Formula  Symmetry  Functional  Result
Fe₃Co₂Pt  P3̄m1  GGA-PBEsol  unit-cell parameter a 4.044 Å; c lattice constant 5.036 Å; density 11.19 g/cm3; mean nearest-neighbor separation 2.435 Å; smallest first-neighbour distance of cobalt 2.396 Å; distance from Co to its farthest first-shell neighbor 2.978 Å
TiMoCS  P6̄m2  MACE-MPA-0 (machine-learned potential)  formation energy per atom -0.8 eV per atom